D022 TaPt3 in I4/mmm, spin-orbit: if heavy / the Boltzmann equation for a metal (r2SCAN, scaled by Ziman's formula, with PBEsol's spin-orbit correction) / phonon-limited resistivity at 77 K by Ziman's formula in r2SCAN, with any correction for spin-orbit coupling 2.50 μΩ cm
(110) Cd7SiAs6 surface in P213 / r2SCAN+rVV10 / surface energy 0.6 J/m2
TiFeCoAl in F-43m / DFT (r2SCAN) / bulk modulus 207 GPa
Ra8Hg4Sn3Bi in Pm-3m / r2SCAN with the coupling to phonons / Sommerfeld coefficient γ in r2SCAN 21.25 mJ/(mol K²)